## hexagonal La2O3 [P-3m1], Y_La–O_i center, q = -2, 4-coordinate O site, point group C1
DFT (r2SCAN) results
remark: the structure may be metastable in r2SCAN
oxygen–yttrium bond distance in the defect center: 2.210 angstrom
net spin magnetic moment: 0 μB